PSG with a 1:8 P:Si atomic ratio (modeled as Si32P4O74), reaction Si-O + H2S → Si-SH + H-O of one molecule with one Si-O bond, at one 1.62 Å bond picked as typical, with the attacked Si bonded to 4 O, and the leaving O to 2 Si at an angle of 148° to the bond, with the molecule beside it, before it reacts by r2SCAN+rVV10 (remark: the glass is a bond-switching model) -> internuclear distance r between the attacked silicon and the leaving oxygen 1.63 Å, Si···S separation of the attacked centre and the guest molecule's S 3.56 Å, distance of the transferred hydrogen atom from the molecule's sulfur atom 1.34 Å, O(leaving)–H(transferred) distance 2.45 Å
ZrSiO4 glass, reaction Si-O + NH3 → Si-NH2 + H-O of one molecule with one Si-O bond, at one 1.64 Å bond picked as typical, with the attacked Si bonded to 4 O, and the leaving O to 1 Si and 2 Zr at angles of 113° and 132° to the bond, with the molecule beside it, before it reacts by r2SCAN+rVV10 (remark: a learned potential made the glass; other bonds change too) -> internuclear distance r between the attacked silicon and the leaving oxygen 1.64 Å, Si···N separation of the attacked centre and the guest molecule's N 5.58 Å, distance of the transferred hydrogen atom from the molecule's nitrogen atom 1.02 Å, O(leaving)–H(transferred) distance 6.29 Å
porous carbon-doped oxide (SiCOH) with a methyl-to-silicon ratio of 2:3 (Si27C18O45H54 supercell), reaction Si-O + CH3OH → Si-OCH3 + H-O of one molecule with one Si-O bond, at one 1.61 Å bond picked for a low transition state, with the attacked Si bonded to 4 O, and the leaving O to 2 Si at an angle of 148° to the bond, with the molecule beside it, before it reacts by r2SCAN+rVV10 (remark: the glass is a bond-switching model) -> internuclear distance r between the attacked silicon and the leaving oxygen 1.63 Å, Si···O separation of the attacked centre and the guest molecule's O 3.35 Å, distance of the transferred hydrogen atom from the molecule's oxygen atom 0.97 Å, O(leaving)–H(transferred) distance 2.57 Å
amorphous SiO_x network with stoichiometry x = 1.5 (represented by Si44O66), reaction Si-O + HCl → Si-Cl + H-O of one molecule with one Si-O bond, at one 1.63 Å bond picked as typical, with the attacked Si bonded to 3 O and 1 Si, and the leaving O to 2 Si at an angle of 146° to the bond, in the product by r2SCAN+rVV10 (remark: the glass is a bond-switching model; the attacked bond doesn't fully break) -> internuclear distance r between the attacked silicon and the leaving oxygen 2.02 Å, Si···Cl separation of the attacked centre and the guest molecule's Cl 2.23 Å, distance of the transferred hydrogen atom from the molecule's chlorine atom 3.70 Å, O(leaving)–H(transferred) distance 0.98 Å